Relaxed structures from a DFT study of these cases:
- an As vacancy with added 2 H near the interface of Al2O3 on cation-terminated In0.5Ga0.5As(001)
- an As vacancy near the interface of Al2O3 on cation-terminated In0.5Ga0.5As(001)

They can include metastable forms and reference structures, such as a clean host or a free molecule. Learned potentials proposed many of the starting structures, and made any amorphous part.

A periodic cell (Al58As47Ga28H4In28O98, charge +3), relaxed in r2SCAN:
263
Lattice="11.849 0 0 0 11.7451 0 0.4268 0.5867 31.418" pbc="T T T"
In 0.493 0.12 0.019
Ga 9.117 3.136 0.078
O 7.896 10.598 0.131
Ga 2.665 3.319 0.217
In 11.473 6.593 0.247
In 6.155 0.061 0.453
Ga 2.935 9.167 0.826
Ga 9.004 9.278 0.823
As 4.412 4.744 1.512
As 7.685 1.805 1.661
As 10.286 4.715 1.653
As 7.568 7.459 1.73
As 1.717 1.659 1.817
As 1.586 7.461 1.822
As 10.582 10.781 1.873
As 4.447 10.62 2.005
In 0.077 3.215 3.105
In 5.96 3.272 3.068
Ga 9.058 0.358 3.23
Ga 3.144 6.081 3.193
Ga 8.922 6.076 3.238
In 6.039 8.952 3.268
In 0.122 9.111 3.299
Ga 3.039 0.343 3.396
As 1.72 4.632 4.631
As 7.668 10.531 4.627
As 4.495 1.805 4.715
As 10.344 1.843 4.718
As 7.562 4.628 4.692
As 4.372 7.598 4.738
As 10.326 7.587 4.672
As 1.72 10.534 4.796
In 6.078 0.246 6.141
In 0.133 6.131 6.124
In 11.927 0.309 6.169
Ga 3.074 3.215 6.176
Ga 8.959 3.232 6.206
In 6.02 6.137 6.181
Ga 8.995 9.077 6.161
Ga 3.065 9.075 6.257
As 1.705 1.752 7.639
As 4.417 4.68 7.648
As 10.359 4.701 7.626
As 7.62 7.624 7.635
As 10.341 10.562 7.63
As 7.624 1.73 7.66
As 1.678 7.599 7.666
As 4.452 10.573 7.65
Ga 3.075 0.287 9.13
Ga 9.004 0.271 9.143
In 6.025 3.21 9.137
In 11.946 3.213 9.124
Ga 3.055 6.122 9.129
Ga 9.006 6.162 9.116
In 6.021 9.078 9.139
In 11.926 9.096 9.131
As 10.371 1.747 10.613
As 4.402 1.776 10.612
As 1.683 4.687 10.6
As 7.645 4.693 10.576
As 4.422 7.571 10.578
As 10.375 7.589 10.604
As 1.673 10.589 10.58
As 7.618 10.556 10.583
Ga 3.006 9.031 11.987
Ga 8.979 9.059 12.033
In 6.069 0.333 12.06
In 12.005 0.336 12.15
Ga 3.026 3.234 12.097
Ga 9.021 3.247 12.076
In 6.053 6.136 12.093
In 11.973 6.131 12.138
As 4.38 10.525 13.332
As 7.633 1.844 13.533
As 7.66 7.597 13.538
As 10.363 10.513 13.452
As 4.435 4.651 13.567
As 10.388 4.665 13.62
As 1.67 7.665 13.6
As 1.678 1.891 13.685
In 6.026 9.187 14.831
Ga 3.041 11.905 14.836
Ga 9.066 0.315 14.854
Ga 3.278 6.33 14.92
In 6.007 3.226 15.128
Ga 9.052 6.164 15.096
In 11.706 8.96 15.101
In 11.825 3.218 15.317
As 7.644 10.655 16.191
As 4.686 1.253 16.295
H 2.585 5.526 16.289
As 1.567 10.578 16.263
As 4.626 7.682 16.407
As 10.36 1.49 16.597
As 7.725 4.564 16.559
H 0.642 4.341 16.708
As 10.438 7.371 16.743
Ga 2.894 8.972 17.513
Ga 8.855 9.054 17.535
In 6.51 6.471 17.803
In 1.683 5.584 17.967
Ga 8.931 2.836 18.066
O 1.546 7.688 18.096
In 6.452 11.94 18.147
In 0.432 12.067 18.105
Ga 3.467 1.87 18.183
O 7.415 8.205 18.44
O 1.655 2.013 18.584
O 7.899 1.513 18.961
O 4.408 3.249 18.972
O 3.175 9.973 18.95
H 9.702 3.733 19.056
O 8.746 10.25 19.084
O 3.363 5.896 19.393
O 4.122 0.796 19.612
O 0.842 4.595 19.628
Al 0.864 8.252 19.608
O 11.293 9.239 19.747
O 5.894 10.48 19.696
Al 4.655 4.754 19.766
O 6.06 5.841 19.763
Al 7.288 9.357 19.805
O 11.689 11.685 20.034
Al 1.212 2.902 20.059
Al 10.162 10.673 20.143
Al 4.105 10.815 20.111
O 11.815 7.025 20.568
Al 4.434 2.243 20.729
Al 8.026 1.465 20.79
O 11.51 2.512 20.776
O 2.237 8.259 20.767
O 6.295 2.178 20.944
Al 3.119 6.78 20.914
O 9.6 0.526 21.12
O 2.643 2.915 21.099
Al 0.466 5.482 21.13
O 7.166 8.243 21.211
Al 6.219 6.713 21.342
O 4.787 4.026 21.389
Al 10.893 8.385 21.402
O 9.505 9.605 21.436
O 8.58 3.104 21.504
Al 11.453 0.86 21.669
O 3.236 10.571 21.727
Al 10.319 3.278 21.909
Al 6.767 3.678 21.949
O 2.133 5.619 21.865
O 4.552 6.905 21.89
O 7.383 11.908 21.955
O 10.965 4.92 22.133
O 4.348 1.099 22.206
O 6.949 5.448 22.348
Al 2.157 9.216 22.298
O 1.293 0.915 22.381
Al 3.066 4.093 22.437
O 0.334 9.097 22.45
O 9.836 7.407 22.467
Al 8.436 8.589 22.542
Al 6.024 1.043 22.677
Al 9.006 11.493 22.835
Al 2.877 11.994 22.857
O 10.878 11.45 23.038
O 11.051 2.304 23.198
O 6.535 2.687 23.39
Al 10.294 6.021 23.437
O 2.859 8.078 23.513
O 1.62 3.762 23.59
O 4.167 4.758 23.682
O 8.562 9.98 23.714
Al 1.113 2.054 23.786
Al 3.81 6.564 23.802
Al 11.859 10.248 23.793
O 7.597 7.706 23.861
O 8.863 1.196 23.951
Al 7.279 6.005 24.044
O 1.861 10.364 23.964
O 8.969 5.183 24.208
O 2.831 1.275 24.355
O 11.761 6.361 24.387
O 6.215 12.198 24.42
Al 7.363 1.783 24.642
Al 1.191 5.121 24.717
O 5.305 6.825 24.683
Al 10.351 1.687 24.883
Al 2.435 8.976 24.992
Al 8.196 8.946 25.132
O 12.127 1.466 25.216
Al 5.069 4.614 25.216
O 6.824 4.784 25.235
O 2.639 5.97 25.215
O 11.06 9.568 25.202
O 6.388 9.551 25.411
O 9.497 7.581 25.55
O 10.277 3.371 25.748
Al 8.574 4.152 25.691
Al 11.425 7.781 25.667
Al 3.721 1.447 25.886
Al 5.43 8.156 25.869
Al 6.11 11.217 25.894
O 4.66 3.006 25.956
O 7.865 2.539 26.097
O 1.28 8.33 26.131
O 3.754 8.762 26.121
O 9.781 0.509 26.263
O 1.068 4.317 26.296
O 4.6 11.801 26.568
O 8.63 9.713 26.713
Al 10.323 10.515 26.682
Al 0.764 1.063 26.831
O 4.561 5.354 26.864
Al 2.651 5.118 27.001
O 11.18 6.578 27.021
Al 9.413 6.657 27.047
O 12.121 11.186 27.036
O 2.421 1.496 27.124
Al 11.445 3.682 27.074
O 6.621 7.466 27.051
O 8.772 5.04 27.24
O 6.975 12.066 27.227
Al 8.497 1.273 27.369
Al 2.63 8.123 27.522
Al 4.889 3.667 27.721
O 11.581 2.089 27.86
O 1.956 6.481 27.943
Al 7.673 8.832 28.041
Al 5.636 6.33 28.083
O 3.134 3.827 28.198
O 10.858 9.454 28.199
O 4.209 7.589 28.324
O 6.31 4.613 28.441
Al 12.15 6.225 28.417
O 6.109 9.707 28.448
Al 5.437 12.129 28.367
O 4.94 2.11 28.483
O 8.881 2.664 28.548
O 8.901 7.457 28.469
O 1.992 9.541 28.641
Al 0.391 10.43 28.595
Al 8.055 4.213 28.698
O 11.782 4.515 28.672
Al 3.107 1.968 28.751
O 9.256 12.043 28.817
Al 10.555 1.446 29.205
O 3.734 11.92 29.163
Al 5.21 8.561 29.399
Al 10.034 8.476 29.452
O 8.477 9.49 29.539
O 6.182 7.096 29.724
O 11.476 7.189 29.663
Al 3.043 10.474 29.736
O 11.774 11.795 29.694
Al 8.091 11.149 29.779
O 6.538 12.029 29.841
O 1.758 2.164 29.929
Al 0.655 3.557 30.006
O 8.343 4.741 30.426
O 10.917 2.693 30.569
O 4.19 9.368 30.56
H 4.168 3.304 30.683
O 1.49 4.668 31.082
O 10.499 8.802 31.183
O 2.148 10.764 31.231
In 6.975 6.213 31.397

A periodic cell (Al58As47Ga28H4In28O98, net moment 1 μB), relaxed in r2SCAN:
263
Lattice="11.849 0 0 0 11.7451 0 0.4268 0.5867 31.418" pbc="T T T"
In 0.476 0.125 0.05
In 6.54 5.632 0.018
Ga 9.112 3.144 0.101
O 7.887 10.598 0.128
Ga 2.668 3.332 0.245
In 11.458 6.6 0.27
In 6.152 0.073 0.456
Ga 2.922 9.185 0.85
Ga 8.992 9.282 0.843
As 4.393 4.764 1.523
As 7.661 1.828 1.661
As 10.268 4.726 1.667
As 7.543 7.484 1.746
As 1.687 1.687 1.828
As 1.562 7.489 1.832
As 10.559 10.799 1.88
As 4.433 10.649 2.004
In 0.062 3.241 3.133
In 5.938 3.29 3.079
Ga 9.036 0.386 3.226
Ga 3.121 6.113 3.196
Ga 8.896 6.096 3.246
In 6.012 8.986 3.286
In 0.095 9.139 3.314
Ga 3.02 0.372 3.395
As 1.699 4.675 4.641
As 7.646 10.569 4.63
As 4.473 1.826 4.721
As 10.316 1.864 4.724
As 7.532 4.655 4.698
As 4.345 7.624 4.745
As 10.308 7.601 4.676
As 1.696 10.574 4.796
In 6.05 0.279 6.142
In 0.105 6.167 6.131
Ga 8.973 9.105 6.133
In 11.901 0.339 6.17
Ga 3.053 3.256 6.154
Ga 8.929 3.257 6.194
In 5.989 6.165 6.177
Ga 3.036 9.116 6.241
As 1.679 1.805 7.62
As 10.328 4.723 7.625
As 7.596 7.662 7.617
As 4.423 10.602 7.648
As 10.313 10.58 7.622
As 7.595 1.766 7.665
As 4.394 4.705 7.652
As 1.652 7.645 7.669
Ga 3.043 0.347 9.083
Ga 8.968 0.293 9.112
In 5.99 3.243 9.134
In 11.915 3.248 9.105
Ga 3.031 6.168 9.102
Ga 8.969 6.198 9.08
In 6.001 9.114 9.109
In 11.894 9.134 9.126
As 1.635 10.676 10.545
As 4.385 1.783 10.607
As 10.341 1.764 10.586
As 1.658 4.723 10.577
As 7.608 4.745 10.57
As 4.405 7.62 10.557
As 10.322 7.624 10.591
As 7.593 10.582 10.577
Ga 3.003 9.149 11.895
Ga 8.983 3.263 12.013
Ga 8.931 9.083 12.027
In 6.044 0.346 12.058
In 11.931 0.36 12.145
Ga 3.002 3.264 12.05
In 6.003 6.18 12.085
In 11.953 6.192 12.086
As 1.667 7.793 13.443
As 4.372 10.552 13.36
As 7.626 1.863 13.512
As 4.376 4.691 13.527
As 10.276 10.55 13.481
As 10.352 4.698 13.555
As 7.605 7.638 13.567
As 1.636 1.925 13.652
Ga 3.069 6.323 14.822
Ga 3.028 11.982 14.818
Ga 8.972 0.325 14.921
In 5.947 9.174 14.917
In 5.954 3.229 15.043
Ga 8.98 6.117 15.04
In 11.746 9.015 15.007
In 11.729 3.22 15.256
H 1.912 5.68 15.741
As 1.621 10.55 16.238
As 4.552 1.406 16.321
As 7.463 10.761 16.325
As 4.513 7.549 16.384
As 7.684 4.527 16.525
As 10.397 1.437 16.642
As 10.405 7.405 16.612
H 2.563 4.173 17.251
Ga 2.858 8.878 17.535
Ga 8.792 9.083 17.5
In 0.909 5.574 17.64
Ga 3.201 2.776 17.727
In 6.437 6.413 17.788
Ga 8.898 2.773 18.042
O 1.497 7.624 18.106
In 0.608 12.013 18.137
In 6.109 0.346 18.337
O 7.41 8.131 18.389
O 1.683 2.022 18.594
O 7.858 1.467 18.959
O 4.494 3.217 18.994
H 9.621 3.707 19.044
O 3.012 9.925 18.991
O 8.765 10.144 19.123
O 3.498 5.934 19.457
O 4.357 0.652 19.614
O 0.817 4.605 19.62
Al 0.928 8.232 19.639
O 5.82 10.261 19.697
Al 4.696 4.752 19.789
O 6.168 5.772 19.794
O 11.339 9.213 19.785
Al 7.267 9.268 19.762
Al 1.214 2.921 20.036
O 11.713 11.661 20.028
Al 10.191 10.629 20.134
Al 4.081 10.709 20.106
Al 4.431 2.173 20.615
O 11.847 7.02 20.61
Al 8.05 1.441 20.776
O 11.529 2.484 20.783
O 2.272 8.224 20.832
O 6.315 2.141 20.947
Al 3.186 6.754 20.925
O 9.624 0.497 21.111
O 2.658 2.904 21.065
Al 0.522 5.473 21.127
O 7.235 8.187 21.202
O 4.825 3.985 21.4
Al 6.259 6.676 21.351
Al 10.932 8.374 21.427
O 8.603 3.078 21.502
O 9.565 9.614 21.494
Al 11.476 0.829 21.645
O 3.234 10.555 21.757
Al 10.343 3.26 21.9
Al 6.751 3.655 21.929
O 2.18 5.6 21.894
O 7.398 11.883 21.945
O 4.605 6.91 21.954
O 11.008 4.899 22.133
O 4.341 1.128 22.203
Al 2.174 9.194 22.337
O 1.303 0.898 22.386
Al 3.121 4.056 22.416
O 6.984 5.413 22.364
O 9.861 7.388 22.488
Al 8.462 8.567 22.543
O 0.357 9.077 22.494
Al 6.029 1.045 22.63
Al 9.027 11.45 22.811
Al 2.902 12.009 22.844
O 10.901 11.446 23.056
O 11.063 2.308 23.216
O 6.559 2.672 23.382
Al 10.338 5.988 23.424
O 1.653 3.735 23.59
O 2.88 8.069 23.558
O 4.19 4.747 23.684
O 8.559 9.956 23.725
Al 1.115 2.04 23.783
Al 3.833 6.55 23.776
Al 11.875 10.241 23.818
O 8.88 1.154 23.943
O 7.597 7.677 23.863
Al 7.355 5.962 24.033
O 1.862 10.346 24.015
O 9.018 5.155 24.216
O 2.838 1.264 24.361
O 11.782 6.34 24.403
O 6.218 12.18 24.396
Al 7.379 1.752 24.613
Al 1.22 5.091 24.71
O 5.278 6.789 24.745
Al 10.361 1.66 24.873
Al 2.439 8.964 25.027
Al 8.189 8.923 25.136
O 12.135 1.443 25.219
Al 5.081 4.678 25.23
O 6.852 4.789 25.247
O 2.657 5.939 25.233
O 11.063 9.549 25.219
O 6.377 9.531 25.419
O 9.493 7.564 25.564
Al 8.587 4.125 25.703
Al 11.43 7.759 25.676
O 10.281 3.342 25.763
Al 3.732 1.466 25.88
Al 5.419 8.139 25.895
Al 6.108 11.212 25.874
O 4.661 3.038 25.957
O 7.87 2.512 26.075
O 1.28 8.308 26.158
O 3.751 8.76 26.168
O 1.069 4.298 26.297
O 9.787 12.233 26.267
O 4.607 11.811 26.556
O 8.623 9.696 26.716
Al 10.321 10.496 26.688
Al 0.774 1.047 26.833
O 4.566 5.364 26.904
Al 2.652 5.11 27.005
O 11.179 6.567 27.036
O 2.427 1.495 27.121
Al 11.453 3.662 27.078
Al 9.413 6.645 27.061
O 6.612 7.462 27.08
O 12.129 11.171 27.051
O 8.777 5.025 27.249
O 6.98 12.047 27.217
Al 8.499 1.262 27.363
Al 2.625 8.11 27.555
Al 4.89 3.668 27.724
O 11.582 2.069 27.863
O 1.952 6.465 27.961
Al 7.662 8.825 28.048
Al 5.632 6.328 28.121
O 3.134 3.818 28.202
O 10.852 9.448 28.21
Al 12.145 6.211 28.437
O 4.198 7.58 28.367
Al 5.44 12.121 28.358
O 4.942 2.104 28.473
O 8.86 2.655 28.54
O 6.311 4.608 28.46
O 8.896 7.449 28.478
O 6.096 9.702 28.456
Al 12.235 10.423 28.614
Al 8.054 4.209 28.714
O 11.78 4.499 28.674
O 1.986 9.532 28.665
Al 3.107 1.966 28.754
O 9.257 12.039 28.819
Al 10.564 1.429 29.217
O 3.736 11.912 29.151
Al 5.207 8.562 29.425
Al 10.024 8.471 29.464
O 8.468 9.49 29.534
O 6.186 7.101 29.747
O 11.468 7.182 29.676
Al 3.042 10.477 29.75
O 11.769 11.784 29.709
Al 8.088 11.15 29.784
O 6.537 12.031 29.834
O 1.747 2.147 29.919
Al 0.657 3.547 30.016
O 8.347 4.746 30.431
O 10.912 2.688 30.568
O 4.188 9.378 30.578
H 4.143 3.283 30.695
O 1.497 4.672 31.064
O 10.483 8.807 31.187
O 2.146 10.783 31.233

A periodic cell (Al58As47Ga28H4In28O98, net moment 1 μB), relaxed in r2SCAN:
263
Lattice="11.849 0 0 0 11.7451 0 0.4268 0.5867 31.418" pbc="T T T"
In 6.537 5.638 0.019
In 0.484 0.119 0.059
Ga 9.11 3.144 0.102
O 7.884 10.594 0.136
Ga 2.674 3.336 0.252
In 11.456 6.601 0.276
In 6.149 0.072 0.458
Ga 2.923 9.181 0.847
Ga 8.992 9.28 0.85
As 4.388 4.774 1.521
As 7.654 1.833 1.656
As 10.26 4.729 1.665
As 7.535 7.488 1.745
As 1.682 1.692 1.828
As 1.556 7.494 1.833
As 10.555 10.804 1.879
As 4.424 10.654 2
In 0.053 3.245 3.13
In 5.929 3.295 3.076
Ga 9.028 0.393 3.222
Ga 3.111 6.119 3.196
Ga 8.886 6.101 3.244
In 6.003 8.992 3.282
In 0.089 9.145 3.315
Ga 3.012 0.376 3.394
As 1.683 4.684 4.635
As 7.633 10.58 4.622
As 4.46 1.836 4.716
As 10.303 1.875 4.718
As 7.517 4.665 4.692
As 4.333 7.634 4.738
As 10.294 7.611 4.669
As 1.683 10.585 4.793
In 6.036 0.288 6.136
Ga 3.036 3.267 6.147
In 0.087 6.177 6.125
Ga 8.957 9.117 6.126
In 11.887 0.351 6.165
Ga 8.914 3.269 6.188
In 5.974 6.175 6.171
Ga 3.022 9.127 6.236
As 1.66 1.822 7.613
As 4.37 4.72 7.639
As 10.305 4.741 7.617
As 7.575 7.679 7.607
As 4.405 10.616 7.641
As 10.293 10.596 7.609
As 7.575 1.782 7.652
As 1.632 7.66 7.656
Ga 8.949 0.312 9.098
Ga 3.025 0.365 9.075
In 5.967 3.259 9.118
In 11.895 3.268 9.096
Ga 3.005 6.183 9.09
Ga 8.941 6.216 9.073
In 5.98 9.128 9.103
In 11.877 9.153 9.112
As 4.374 7.635 10.545
As 1.61 10.698 10.531
As 4.366 1.803 10.596
As 10.311 1.789 10.566
As 1.636 4.744 10.568
As 7.566 4.768 10.555
As 10.301 7.648 10.571
As 7.568 10.606 10.56
Ga 2.981 9.171 11.88
In 6.021 0.366 12.05
Ga 2.974 3.277 12.039
Ga 8.944 3.288 11.991
Ga 8.906 9.108 12.002
In 11.917 0.406 12.123
In 5.958 6.196 12.084
In 11.908 6.199 12.07
As 4.342 10.577 13.35
As 1.624 7.812 13.429
As 10.246 10.601 13.438
As 7.594 1.893 13.502
As 4.335 4.699 13.545
As 10.312 4.699 13.52
As 7.572 7.665 13.534
As 1.609 1.956 13.635
Ga 3.011 0.285 14.801
Ga 3.058 6.366 14.814
Ga 8.97 0.373 14.902
In 5.948 9.222 14.892
Ga 8.961 6.152 14.986
In 11.701 9.09 14.971
In 5.923 3.228 15.065
In 11.803 3.372 15.272
As 1.61 10.587 16.215
As 4.526 1.408 16.344
As 7.475 10.794 16.305
As 4.522 7.589 16.368
As 7.68 4.549 16.51
As 10.412 1.525 16.578
As 10.373 7.441 16.558
In 1.091 5.973 16.713
H 2.63 4.21 17.237
Ga 2.882 8.95 17.51
Ga 8.78 9.107 17.452
Ga 3.192 2.822 17.727
In 6.432 6.427 17.778
Ga 8.907 2.803 18.015
O 1.513 7.687 18.016
In 0.544 12.062 18.074
In 6.13 0.354 18.315
O 7.423 8.137 18.37
O 1.684 2.016 18.622
O 7.885 1.5 18.957
O 4.509 3.201 19.007
H 9.685 3.735 19.01
O 3.109 9.925 18.982
O 8.791 10.139 19.096
H 11.728 4.448 19.29
O 3.502 5.903 19.47
O 4.399 0.651 19.625
Al 0.909 8.139 19.583
O 0.735 4.504 19.746
O 5.877 10.278 19.714
Al 4.715 4.741 19.789
O 6.181 5.769 19.79
O 11.354 9.162 19.78
Al 7.302 9.262 19.752
O 11.718 11.635 19.997
Al 1.246 2.777 20.131
Al 10.21 10.588 20.11
Al 4.138 10.71 20.11
Al 4.473 2.163 20.612
O 11.843 6.958 20.608
Al 8.066 1.435 20.773
O 11.513 2.438 20.814
O 2.252 8.195 20.793
Al 3.206 6.751 20.913
O 6.338 2.14 20.958
O 9.633 0.471 21.11
O 2.689 2.896 21.094
O 7.255 8.172 21.193
Al 0.538 5.477 21.264
Al 6.274 6.669 21.345
O 4.844 3.98 21.41
Al 10.946 8.346 21.417
O 8.62 3.067 21.518
O 9.578 9.583 21.472
Al 11.472 0.769 21.628
O 3.25 10.539 21.748
Al 6.767 3.651 21.944
O 2.208 5.585 21.901
Al 10.344 3.231 21.953
O 4.618 6.908 21.951
O 7.414 11.885 21.954
O 4.354 1.117 22.21
O 11.003 4.876 22.191
Al 2.18 9.176 22.3
O 1.31 0.897 22.363
Al 3.161 4.042 22.434
O 6.988 5.411 22.375
O 9.877 7.372 22.491
Al 8.478 8.553 22.535
O 0.367 9.048 22.491
Al 6.043 1.039 22.639
Al 9.037 11.446 22.81
Al 2.909 11.99 22.84
O 10.918 11.422 23.041
O 11.08 2.306 23.261
O 6.572 2.665 23.394
Al 10.318 5.99 23.469
O 2.885 8.057 23.535
O 1.666 3.727 23.588
O 4.212 4.742 23.695
O 8.582 9.947 23.714
Al 1.113 2.026 23.786
Al 3.855 6.549 23.776
Al 11.886 10.218 23.811
O 7.616 7.675 23.863
O 8.903 1.143 23.952
O 1.872 10.342 23.997
Al 7.318 5.97 24.055
O 8.996 5.152 24.238
O 2.837 1.251 24.357
O 11.795 6.329 24.406
O 6.234 12.171 24.402
Al 7.399 1.739 24.618
Al 1.233 5.081 24.718
O 5.312 6.796 24.727
Al 10.371 1.66 24.903
Al 2.453 8.957 25.006
Al 8.207 8.921 25.128
O 12.148 1.429 25.233
Al 5.084 4.641 25.243
O 2.671 5.935 25.228
O 11.076 9.544 25.22
O 6.845 4.776 25.265
O 6.395 9.53 25.414
O 9.516 7.553 25.554
Al 8.584 4.122 25.717
Al 11.446 7.755 25.68
O 10.287 3.344 25.78
Al 3.73 1.448 25.882
Al 5.436 8.14 25.89
Al 6.119 11.206 25.881
O 4.659 3.017 25.966
O 7.88 2.503 26.079
O 1.297 8.305 26.145
O 3.764 8.752 26.147
O 1.083 4.29 26.302
O 9.794 12.23 26.283
O 4.614 11.799 26.556
O 8.638 9.688 26.71
Al 10.334 10.492 26.693
Al 0.781 1.039 26.848
O 4.571 5.354 26.898
Al 2.662 5.105 27.012
O 11.192 6.564 27.04
O 2.435 1.487 27.128
Al 11.464 3.659 27.089
Al 9.425 6.642 27.06
O 6.624 7.455 27.072
O 12.138 11.163 27.057
O 6.987 12.043 27.224
O 8.778 5.029 27.257
Al 8.503 1.261 27.379
Al 2.636 8.108 27.542
Al 4.894 3.659 27.735
O 11.588 2.064 27.871
O 1.959 6.465 27.957
Al 7.67 8.823 28.043
Al 5.641 6.324 28.114
O 3.141 3.815 28.209
O 10.859 9.444 28.213
Al 12.155 6.21 28.445
O 4.208 7.578 28.351
O 6.098 9.696 28.441
Al 5.445 12.112 28.363
O 4.949 2.096 28.481
O 8.851 2.658 28.545
O 6.311 4.606 28.462
O 8.905 7.451 28.473
Al 0.395 10.414 28.62
Al 8.055 4.212 28.722
O 11.791 4.498 28.679
O 1.995 9.524 28.657
Al 3.114 1.959 28.763
O 9.263 12.043 28.835
Al 10.58 1.418 29.23
O 3.741 11.904 29.152
Al 5.212 8.559 29.417
Al 10.027 8.47 29.467
O 8.47 9.491 29.529
O 6.192 7.1 29.738
O 11.473 7.184 29.678
Al 3.047 10.469 29.747
O 11.779 11.776 29.713
Al 8.093 11.149 29.793
O 6.538 12.02 29.837
O 1.75 2.142 29.92
Al 0.662 3.544 30.024
O 8.347 4.753 30.433
O 10.916 2.687 30.571
O 4.193 9.369 30.573
H 4.144 3.275 30.702
O 1.504 4.674 31.064
O 10.481 8.807 31.189
O 2.146 10.774 31.226
